First-principles data

According to DFT (PBE), a (10-10)-oriented Mg2PtSi surface (space group P6_3/mmc) (3.7 Å thick) (remark: doubtful) has a D(E) averaged from about 0.2 eV below to about 0.2 eV above EF of 0.459 states/eV per atom.
At the DFT (LDA) level, a (11-20)-oriented AgAl3 surface (space group P-6m2) (13.0 Å thick) (remark: doubtful) shows a D(E) averaged from about 0.2 eV below to about 0.2 eV above EF of 0.470 states/eV per atom.
According to DFT (PBEsol), a (11-20)-oriented TiCrC2 surface (space group R-3m) (8.8 Å thick) (remark: doubtful) has a D(E) averaged from about 0.2 eV below to about 0.2 eV above EF of 0.459 states/eV per atom.
According to DFT (PBEsol), a (0001)-oriented Ni3Sn-type Ti3In surface (7.1 Å thick) has a D(E) averaged from about 0.2 eV below to about 0.2 eV above EF of 2.192 states/eV per atom.
According to DFT (PBEsol), the (100) surface of Ta2AsP (space group Imm2) (5.0 Å film) has a D(E) averaged from about 0.2 eV below to about 0.2 eV above EF of 0.706 states/eV per atom.
At the DFT (r2SCAN) level, a (010)-oriented Ta2NbCN2 surface (space group Amm2) (4.6 Å thick) shows a D(E) averaged from about 0.2 eV below to about 0.2 eV above EF of 0.980 states/eV per atom.
At the DFT (PBE) level, a (010)-oriented RhPtO4 surface (space group Cmmm) (12.9 Å thick) shows a D(E) averaged from about 0.2 eV below to about 0.2 eV above EF of 0.652 states/eV per atom.
At the DFT (PBEsol) level, a (10-10)-oriented HfZr2CN2 surface (space group P-3m1) (11.2 Å thick) shows a D(E) averaged from about 0.2 eV below to about 0.2 eV above EF of 0.307 states/eV per atom.
According to DFT (LDA), a sheet of RhAsI (space group P3m1) (1 layer) has a D(E) averaged from about 0.2 eV below to about 0.2 eV above EF of 0.708 states/eV per atom.
According to DFT (LDA), a sheet of NiTe (space group R-3m) (2 layers) has a D(E) averaged from about 0.2 eV below to about 0.2 eV above EF of 0.708 states/eV per atom.
At the PBE+D3(BJ) level, a freestanding sheet of SbVSe4 (space group P2/m) (2 ML) (remark: doubtful: the cells may differ in a second way, such as a distortion that only some of them made, so their differences needn't come from the stated change) shows a D(E) averaged from about 0.2 eV below to about 0.2 eV above EF of 0.469 states/eV per atom, a spin polarization near the Fermi level of 36.64 % and a highest spin moment of any atom of 0.521 μB.
At the DFT (PBE) level, a (11-20)-oriented ScTaC2 surface (space group R-3m) (4.8 Å thick) shows a D(E) averaged from about 0.2 eV below to about 0.2 eV above EF of 0.476 states/eV per atom.
According to DFT (LDA), a (11-20)-oriented Si2CGe surface (space group R3m) (6.7 Å thick) has a D(E) averaged from about 0.2 eV below to about 0.2 eV above EF of 0.330 states/eV per atom.
According to DFT (PBEsol), a (100)-oriented CoFe surface (space group Cmmm) (5.6 Å thick) has a D(E) averaged from about 0.2 eV below to about 0.2 eV above EF of 1.082 states/eV per atom and a highest spin moment of any atom of 2.893 μB.
According to DFT (LDA), a (110)-oriented NaYAgIn surface (space group P4mm) (5.1 Å thick) (remark: doubtful) has a D(E) averaged from about 0.2 eV below to about 0.2 eV above EF of 0.434 states/eV per atom.
At the DFT (PBE) level, a (001)-oriented Ni2GeSi surface (space group P2_1) (9.1 Å thick) shows a D(E) averaged from about 0.2 eV below to about 0.2 eV above EF of 0.304 states/eV per atom.
At the DFT (PBE) level, Cu3Au-type TiZn3 shows a D(E) averaged from about 0.2 eV below to about 0.2 eV above EF of 0.767 states/eV per atom and a mean Fermi velocity ⟨vF⟩ of 3.654 10⁵ m/s.
At the DFT (LDA) level, a (0001) film of Sb (about 15 Å thick, with Sn for the outermost Sb) (remark: doubtful) shows a D(E) averaged from about 0.2 eV below to about 0.2 eV above EF of 0.638 states/eV per atom.
According to vdW-DF2, SbGaSe2Te (space group Cm) (remark: doubtful) has a D(E) averaged from about 0.2 eV below to about 0.2 eV above EF of 0.164 states/eV per atom.
At the DFT (LDA) level, the (10-10) surface of TiO (space group P-62m) (7.3 Å film) shows a D(E) averaged from about 0.2 eV below to about 0.2 eV above EF of 0.757 states/eV per atom.
According to DFT (LDA), a thin (10-10)-oriented layer of ruthenium (thickness ~9 Å, Ni replacing the outermost Ru atoms) has a D(E) averaged from about 0.2 eV below to about 0.2 eV above EF of 1.589 states/eV per atom and a highest spin moment of any atom of 0.000 μB.
At the DFT (PBE) level, a (010)-oriented HfZrSi2 surface (space group Pmc2_1) (15.9 Å thick) shows a D(E) averaged from about 0.2 eV below to about 0.2 eV above EF of 0.586 states/eV per atom.
According to DFT (PBE), rhodium metal has a D(E) averaged from about 0.2 eV below to about 0.2 eV above EF of 1.270 states/eV per atom and a mean Fermi velocity ⟨vF⟩ of 6.212 10⁵ m/s.
According to optB86b-vdW, ZrSnS2Se2 (space group P2/m) (remark: doubtful) has a D(E) averaged from about 0.2 eV below to about 0.2 eV above EF of 0.162 states/eV per atom.
According to DFT (LDA), a (10-10)-oriented LiCu2Sn surface (space group P6_3/mmc) (3.6 Å thick) has a D(E) averaged from about 0.2 eV below to about 0.2 eV above EF of 0.407 states/eV per atom.
According to DFT (PBEsol), a (100)-oriented MnP-type tungsten phosphide surface (8.5 Å thick) has a D(E) averaged from about 0.2 eV below to about 0.2 eV above EF of 0.534 states/eV per atom.
According to DFT (PBEsol), a thin (001)-oriented layer of IrCoSi2 (thickness ~9 Å, Pt replacing the outermost Ir atoms) has a D(E) averaged from about 0.2 eV below to about 0.2 eV above EF of 0.432 states/eV per atom.
At the DFT (PBE) level, a freestanding sheet of HfSeTe (space group P3m1) (1-layer) shows a D(E) averaged from about 0.2 eV below to about 0.2 eV above EF of 0.197 states/eV per atom.
At the DFT (r2SCAN) level, a thin (10-10)-oriented layer of palladium (~9 Å thick) shows a D(E) averaged from about 0.2 eV below to about 0.2 eV above EF of 1.591 states/eV per atom.
According to AM05, a thin (110)-oriented layer of LiPd2Sn (~9 Å thick) (remark: doubtful) has a D(E) averaged from about 0.2 eV below to about 0.2 eV above EF of 0.337 states/eV per atom.
According to DFT (LDA), a thin (110)-oriented layer of scandium monosulfide (thickness ~9 Å, In replacing the outermost Sc atoms) has a D(E) averaged from about 0.2 eV below to about 0.2 eV above EF of 0.318 states/eV per atom.
According to DFT (PBE), a (100)-oriented copper disulfide surface (space group Pnnm) (11.8 Å thick) has a D(E) averaged from about 0.2 eV below to about 0.2 eV above EF of 0.457 states/eV per atom.